Calculated properties

## SnHfO$_{3}$ (R$\bar{3}$), (0001) plane strained biaxially by -4.5%
optB88-vdW results
electron effective mass m*: 0.91 mₑ

## SiC (Imm2)
DFT (PBE) results
remark: doubtful: the gap is so narrow that the bands may be inverted
electron effective mass m*: 0.32 mₑ
experiment: SiC (phase not stated): electron mass 0.6 m_e

## ordered YSc$_{0.5}$In$_{0.5}$N$_{2}$ (Pmmm), [100], [010] shear strain component = +4.5%
TPSS results
electron effective mass m*: 0.20 mₑ

## MnTiO$_{2}$Br$_{2}$ (Pmm2)
vdW-DF-cx results
remark: doubtful: the gap is so narrow that the bands may be inverted
electron effective mass m*: 1.01 mₑ

## PtS$_{2}$, nanosheet, biaxial strain ε$_{∥}$ = +4%
PBE+SOC results
electron effective mass m*: 0.42 mₑ

## Cd$_{2}$HgF$_{6}$ (P$\bar{3}$m1), (0001) plane strained biaxially by -1.5%
r2SCAN meta-GGA results
electron effective mass m*: 0.43 mₑ

## ordered Hf$_{0.25}$Zr$_{0.25}$Ti$_{0.5}$O$_{2}$ (Cmm2)
DFT-LDA results
remark: doubtful
electron effective mass m*: 3.39 mₑ

## ordered W$_{0.5}$Mo$_{0.5}$S$_{2}$ (P$\bar{6}$m2), (0001) plane strained biaxially by +1.5%
DFT (PBE) results
electron effective mass m*: 0.65 mₑ

## SnO (Cmc2$_{1}$), at a pressure of 6 GPa
GLLB-SC results
electron effective mass m*: 0.25 mₑ

## GeZrO$_{4}$ (R$\bar{3}$m)
rSCAN results
electron effective mass m*: 0.62 mₑ

## ZnTe (R3m)
DFT (PBEsol) results
electron effective mass m*: 0.09 mₑ
experiment: ZnTe (F-43m): electron mass 0.12 m_e (weighted average over directions)

## ordered Sn$_{0.5}$Ge$_{0.5}$Si$_{2}$N$_{4}$ (Pm)
DFT (PBE) results
electron effective mass m*: 0.44 mₑ